When Ge on Si's site in 4H-SiC [P63mc] (on the 2b site with 4 C neighbours at a mean 1.89 Å) is calculated with DD-RSH-CAM, the distance from the Ge atom to its nearest neighbour, C (charge 0) is 1.95 Å and the displacement of the Ge atom from the lattice site (charge 0) is 0.00 Å.